First-principles data

InGaZnO4 quenched into the amorphous state at 3 K ps⁻¹, Zn atom (neighbours O at 1.91, 1.99, 2.09 and 2.26 Å; H at 1.81 Å; nearest metal Zn at 2.81 Å; 1.81 Å from the defect) at an O vacancy holding one H (charge +1; as H on metal; the missing O was bonded to 2 In, 1 Ga and 1 Zn; nearest metals In at 2.1 Å, Zn at 2.2 Å, Ga at 2.2 Å, In at 2.8 Å and Ga at 3.3 Å) / LAK ΔSCF on r²SCAN geometries (remark: not checked against measurements; a learned potential made the glass; includes a lasting rearrangement of the glass; without the cell's charged background, about 0.2 eV higher per unit of positive charge) / core-level Zn 2p binding-energy shift (relative to its element's mean in the defect-free film): -0.08 eV